compound; space group; method; remark; energy of mixing from W4S5Te3 and Nb4S5Te3 in the Cm structure [meV/atom]
W3NbS5Te3; Cm, monoclinic; PET-OMat-S (machine-learned potential); doubtful: it includes the strain energy of another functional's geometry; -0.441